compound & case & functional & remark & E_seg,min (bulk interstitial reference in NiSi2, negative = bound) [eV] \\
\hline
interstitial C at the Σ3 (111)[1-10] symmetric tilt grain boundary in fluorite NiSi2 & areal solute density 1/0.88 nm⁻² & RPBE & not checked against measurements & -0.92 \\